DFT results

| Compound | Case | Functional | Remark | Result |
|---|---|---|---|---|
| reduced-density amorphous InGaZnO₄ (ρ = 5.53 g cm⁻³) | O atom (bonded to 2 Ga and 1 Zn; 2.79 Å from the defect) at an O vacancy holding one H (charge -1; as H on metal; the missing O was bonded to 1 In, 2 Ga and 1 Zn; nearest metals Ga at 1.8 Å, In at 2.5 Å, Ga at 2.5 Å, Zn at 2.7 Å and Zn at 2.9 Å) | r²SCAN | such values missed their lab check; a learned potential made the glass; it may ionize in a larger cell; metals trap two of the electrons, and in HSE06 such forms are almost never as stable as charge +1; includes a lasting rearrangement of the glass | quadrupole coupling C_Q of ¹⁷O 5.88 MHz; field-gradient asymmetry η 0.73 |
| monoclinic HfO₂ | - | rev-vdW-DF2 | - | shortest Hf-Hf distance 3.326 Å; shortest Hf-O distance 2.049 Å; shortest O-O distance 2.543 Å |
| amorphous SiO2 with 4.1 OH per nm² | band of the Si-O stretch of OH bonded to Si (mixed with the bend of OH bonded to Si; motion of the slab's own bonds; one mode per cell) at the reacting site after the step O-H* + SiH2I2 → O-SiH2I* + HI, 1.5 nm² cell | rev-vdW-DF2 | not checked against measurements; one small patch, and a learned potential made the glass; the product may have lower forms | infrared intensity (per cell, field normal to the surface) 49 km/mol |
| self-diffusion along a symmetrical (101̄2)[12̄10] tilt grain boundary in hexagonal close-packed ruthenium | - | RPBE | the same calculation in r2SCAN missed its lab check; may depend on the cell's width | migration barrier of the Ru self-interstitial (along [10-1-1]) 1.22 eV |